Computed values

RPBE//rev-vdW-DF2 gives the step with initial state CH* and final state C* + H* on Mo (111) (remark: not checked against measurements) an energy change of the surface reaction, each species adsorbed on its own of 0.00 eV. r2SCAN+rVV10//rev-vdW-DF2 gives the reaction N2H4* + O* → NH2NH* + OH* on Ru(0001) precovered with 5.9 O per nm² (1.02 nm² cell) (remark: not checked against measurements) an energy change of the surface reaction, each species adsorbed on its own of -0.25 eV.